First-principles data

According to rev-vdW-DF2, the band of the O-H stretch of hydrogen-bonded OH bonded to Hf (mixed with the O-H stretch of weakly hydrogen-bonded OH bonded to Si; one mode per cell) at the reacting site after the step O-HfBr3* + H2O → O-HfBr2(OH)* + HBr (earlier: HfBr4 binds at O-H and loses Br as HBr) on α-cristobalite SiO₂(101) slab bearing 4.9 single silanols (≡Si-OH) per square nanometer of surface (1.6 nm² cell) (remark: the product may have lower forms) has a mean length of the bonds involved in the stretch of 0.980 Å.